{"compound": "Fe72Co18B10 glass (at.%)", "method": "r²SCAN", "remark": "a learned potential made the glass", "density [g/cm³]": 7.687, "mean coordination": 12.4, "mean bond length [Å]": 2.528, "formation energy [eV/atom]": 0.0683}
{"compound": "Co53Ni24B23 glass (at.%)", "method": "r²SCAN", "remark": "a learned potential made the glass", "density [g/cm³]": 8.286, "mean coordination": 12.1, "mean bond length [Å]": 2.381, "formation energy [eV/atom]": 0.0115}
{"compound": "Sb12Te49Se39 glass (at.%)", "method": "r2SCAN+rVV10", "remark": "a learned potential made the glass", "density [g/cm³]": 5.377, "Young's modulus [GPa]": 18.2, "mean coordination": 2.30, "mean bond length [Å]": 2.689, "formation energy [eV/atom]": 0.0287}
{"compound": "Ge5Te52S43 glass (at.%)", "method": "r2SCAN+rVV10", "remark": "a learned potential made the glass", "density [g/cm³]": 4.435, "Young's modulus [GPa]": 16.9, "mean coordination": 2.24, "mean bond length [Å]": 2.505, "formation energy [eV/atom]": 0.0720}
{"compound": "SiO2–K2O–P2O5–B2O3 glass (68.4 mol% SiO2, 19.7 mol% K2O, 6.6 mol% P2O5, 5.3 mol% B2O3)", "method": "r2SCAN+rVV10", "remark": "a learned potential made the glass", "density [g/cm³]": 2.286, "Young's modulus [GPa]": 33.8, "mean coordination of the cations": 4.86, "mean bond length [Å]": 2.161, "formation energy [eV/atom]": -2.72}
{"compound": "amorphous Si50Mg23Sr21B6 oxynitride with 10% N", "method": "r2SCAN+rVV10", "remark": "a learned potential made the glass", "density [g/cm³]": 3.127, "Young's modulus [GPa]": 73.4, "mean coordination of the cations": 4.71, "mean bond length [Å]": 2.023, "formation energy [eV/atom]": -2.86}
{"compound": "In11As50Te39 glass (at.%)", "method": "r2SCAN+rVV10", "remark": "a learned potential made the glass", "density [g/cm³]": 5.419, "Young's modulus [GPa]": 24.7, "mean coordination": 2.89, "mean bond length [Å]": 2.664, "formation energy [eV/atom]": 0.00657}
{"compound": "Ge10Si15Te40Se35 glass (at.%)", "method": "r2SCAN+rVV10", "remark": "a learned potential made the glass", "density [g/cm³]": 4.444, "Young's modulus [GPa]": 15.0, "mean coordination": 2.54, "mean bond length [Å]": 2.487, "formation energy [eV/atom]": -0.142}
{"compound": "ZnO–GeO2–WO3–In2O3 glass (40.4 mol% ZnO, 31.9 mol% GeO2, 21.3 mol% WO3, 6.4 mol% In2O3)", "method": "r2SCAN+rVV10", "remark": "a learned potential made the glass", "density [g/cm³]": 5.630, "Young's modulus [GPa]": 68.7, "mean coordination of the cations": 4.63, "mean bond length [Å]": 1.919, "formation energy [eV/atom]": -1.85}
{"compound": "amorphous Ga27Ge5Te47Se21", "method": "r2SCAN+rVV10", "remark": "a learned potential made the glass", "density [g/cm³]": 5.159, "Young's modulus [GPa]": 23.9, "mean coordination": 2.94, "mean bond length [Å]": 2.600, "formation energy [eV/atom]": -0.269}
{"compound": "Sn15As50Sb5Se30 glass (at.%)", "method": "r2SCAN+rVV10", "remark": "a learned potential made the glass", "density [g/cm³]": 5.177, "Young's modulus [GPa]": 26.5, "mean coordination": 2.88, "mean bond length [Å]": 2.598, "formation energy [eV/atom]": -0.0577}
{"compound": "B40Si10W50 glass", "method": "r²SCAN", "remark": "a learned potential made the glass", "density [g/cm³]": 13.89, "formation energy [eV/atom]": 0.0460}
{"compound": "Ge44Se56 glass (at.%)", "method": "r2SCAN+rVV10", "remark": "a learned potential made the glass", "density [g/cm³]": 4.621, "Young's modulus [GPa]": 23.4, "mean coordination": 2.87, "mean bond length [Å]": 2.464, "formation energy [eV/atom]": -0.156}
{"compound": "SiO2–CaO–B2O3–Al2O3 glass (59 mol% SiO2, 25.4 mol% CaO, 8.1 mol% B2O3, 7.5 mol% Al2O3)", "method": "r2SCAN+rVV10", "remark": "a learned potential made the glass", "density [g/cm³]": 2.464, "Young's modulus [GPa]": 64.1, "mean coordination of the cations": 4.30, "mean bond length [Å]": 1.845, "formation energy [eV/atom]": -3.05}
{"compound": "amorphous Ga81In10Zn9 oxide", "method": "r2SCAN+rVV10", "remark": "a learned potential made the glass", "density [g/cm³]": 5.464, "Young's modulus [GPa]": 115, "mean coordination of the cations": 4.68, "mean bond length [Å]": 1.930, "formation energy [eV/atom]": -1.95}
{"compound": "amorphous Si61Al39 oxynitride with 61% N", "method": "r2SCAN+rVV10", "remark": "a learned potential made the glass", "density [g/cm³]": 2.957, "Young's modulus [GPa]": 193, "mean coordination of the cations": 4.09, "mean bond length [Å]": 1.766, "formation energy [eV/atom]": -1.84}
{"compound": "Ge21.5As14S64.5 glass (at.%)", "method": "a learned potential", "density [g/cm³]": 2.618, "number density [atoms/nm³]": 33.70, "mean coordination": 2.575}
{"compound": "Fe57Cu8B35 glass (at.%)", "method": "r²SCAN", "remark": "a learned potential made the glass", "density [g/cm³]": 7.099, "mean coordination": 11.5, "mean bond length [Å]": 2.367, "formation energy [eV/atom]": 0.0165}
{"compound": "Ge14Sb28Se58 glass (at.%)", "method": "r2SCAN+rVV10", "remark": "a learned potential made the glass", "density [g/cm³]": 4.959, "Young's modulus [GPa]": 19.6, "mean coordination": 2.62, "mean bond length [Å]": 2.562, "formation energy [eV/atom]": -0.175}
{"compound": "Fe85Ni5B10 glass (at.%)", "method": "r²SCAN", "remark": "a learned potential made the glass", "density [g/cm³]": 7.542, "mean coordination": 12.4, "mean bond length [Å]": 2.528, "formation energy [eV/atom]": 0.0820}
{"compound": "Hf0.8Al0.2O0.76N0.76 glass", "method": "r2SCAN+rVV10", "remark": "a learned potential made the glass", "density [g/cm³]": 9.020, "Young's modulus [GPa]": 171, "mean coordination of the cations": 5.60, "mean bond length [Å]": 2.093, "formation energy [eV/atom]": -2.61}
{"compound": "Ge6Sb17Te77 glass (at.%)", "method": "r2SCAN+rVV10", "remark": "a learned potential made the glass", "density [g/cm³]": 5.747, "Young's modulus [GPa]": 20.3, "mean coordination": 2.58, "mean bond length [Å]": 2.853, "formation energy [eV/atom]": 0.0559}
{"compound": "Fe77B23 glass (at.%)", "method": "r²SCAN", "remark": "a learned potential made the glass", "density [g/cm³]": 7.304, "mean coordination": 12.1, "mean bond length [Å]": 2.453, "formation energy [eV/atom]": 0.0160}
{"compound": "Ta0.45Si0.4Y0.15O1.07N0.72 glass", "method": "a learned potential", "density [g/cm³]": 5.771, "number density [atoms/nm³]": 72.82, "mean coordination of the cations": 4.977}